Simulation summary

RbRuO2 (space group C2/c, no. 15) (at 1.5 GPa) was studied in DFT-HSE06, where its largest spin moment on one atom equals 0.691 μB.